DFT results

The Cu_Ag^{×} defect in AuAgCu2 [Pmmm] (32-atom supercell, referenced to the pure elements) was studied in HSE (remark: doubtful: it includes the strain energy of another functional's geometry), where its formation energy equals -0.1 eV.

A neutral Ta vacancy (site 3 of 3) in Ta5As2P3 [P-6m2] (30-atom cell, from the pure elements) was studied in GGA-PBEsol, where its formation energy equals 4.6 eV.